Simulation summary

1. Nb8Mn5Fe3 (space group #221): SevenNet-l3i5 (machine-learned potential) shear modulus (Hill average) 36.78 GPa, Young's modulus (Hill average) 103.7 GPa, elastic constant C11 246.7 GPa, elastic constant C12 161.1 GPa, elastic constant C44 33.24 GPa, highest zone-centre vibration of the computed cell 253.5 cm⁻¹
2. Hf2Ni4ZnGa (space group #164): PET-OMat-S (machine-learned potential) shear modulus (Hill average) 61.89 GPa, Young's modulus (Hill average) 164.2 GPa, elastic constant C11 246.8 GPa, elastic constant C12 126.8 GPa, elastic constant C13 105.5 GPa, elastic constant C33 254.3 GPa
3. Cd3ZnTe4 (space group #121): Stillinger-Weber (force field) shear modulus (Hill average) 20.29 GPa, Young's modulus (Hill average) 52.94 GPa, elastic constant C11 66.42 GPa, elastic constant C12 34.36 GPa, elastic constant C13 34.67 GPa, elastic constant C33 66.52 GPa
4. chalcopyrite ZnGeAs2 (space group #122): SOGGA11 shear modulus (Hill average) 30.89 GPa, Young's modulus (Hill average) 80.80 GPa, elastic constant C11 97.44 GPa, elastic constant C12 55.85 GPa, elastic constant C13 56.82 GPa, elastic constant C33 96.33 GPa
5. Hf4AuSnN2 (space group #187): SevenNet-l3i5 (machine-learned potential) shear modulus (Hill average) 52.22 GPa, Young's modulus (Hill average) 141.3 GPa, elastic constant C11 215.5 GPa, elastic constant C12 118.6 GPa, elastic constant C13 131.9 GPa, elastic constant C33 251.3 GPa
6. YbAgGe (space group P-62m): MACE-MPA-0 (machine-learned potential) shear modulus (Hill average) 31.30 GPa, Young's modulus (Hill average) 80.20 GPa, elastic constant C11 100.2 GPa, elastic constant C12 35.40 GPa, elastic constant C13 49.79 GPa, elastic constant C33 80.04 GPa; vs measured: C11 61.8 GPa (hexagonal, single crystal, 4.2 K, zero field, ultrasonic phase comparison), C33 39.7 GPa (ZrNiAl type, single crystal, 4.2 K, ultrasonic phase comparison)
7. Nb3WMo8 (space group Immm): MACE-MPA-0 (machine-learned potential) shear modulus (Hill average) 110.9 GPa, Young's modulus (Hill average) 296.2 GPa, Poisson's ratio (Hill average) 0.336, longitudinal speed of sound in a polycrystal 6.545 km/s, transverse speed of sound in a polycrystal 3.254 km/s, elastic Debye temperature 429.2 K
8. Pb2HfNbO6 (space group #225): MACE-MPA-0 (machine-learned potential) shear modulus (Hill average) 53.57 GPa, Young's modulus (Hill average) 144.8 GPa, elastic constant C11 285.7 GPa, elastic constant C12 101.4 GPa, elastic constant C44 36.65 GPa, highest zone-centre vibration of the computed cell 691.7 cm⁻¹